Simulation summary

Formula  Symmetry  System  Method  Remark  Static dielectric constant
Cu2C2N2SeS  Pc, monoclinic  2/2 superlattice  PBEsol  -  6
MgAsP  C222, orthorhombic  2/2 superlattice  PBEsol  doubtful  14